BaPtZn$_2$ (space group Cmcm); DFT (r2SCAN); D(E$_F$) with spin-orbit interaction 0.43 per eV per atom
Zr$_5$Ni$_2$Pt (space group I4/mcm); DFT (r2SCAN); D(E$_F$) with spin-orbit interaction 1.09 per eV per atom; cohesive energy per atom with spin-orbit coupling (SOC) 5.78 eV per atom
YNi$_4$Pt (space group Cmmm); DFT (r2SCAN); D(E$_F$) with spin-orbit interaction 0.70 per eV per atom; cohesive energy per atom with spin-orbit coupling (SOC) 5.05 eV per atom
Y$_4$SnSb$_2$ (space group I$\bar{4}$2d); r2SCAN+rVV10; D(E$_F$) with spin-orbit interaction 0.48 per eV per atom
La$_3$RhIn$_3$Pb$_2$ (space group P$\bar{6}$2m); DFT (r2SCAN); D(E$_F$) with spin-orbit interaction 0.48 per eV per atom
ScInSn (space group Cmcm); DFT (r2SCAN); D(E$_F$) with spin-orbit interaction 0.52 per eV per atom
Ba$_3$Ir$_2$Ga$_3$ (space group Cmcm); DFT (r2SCAN); D(E$_F$) with spin-orbit interaction 0.59 per eV per atom
MgHfSn$_2$ (space group R$\bar{3}$m); DFT (r2SCAN); D(E$_F$) with spin-orbit interaction 0.36 per eV per atom